Simulation summary

Within r2SCAN+U, wurtzite manganese(II) oxide (P6_3mc, No. 186) is found to have a magnetic moment of 0.0 μB per atom.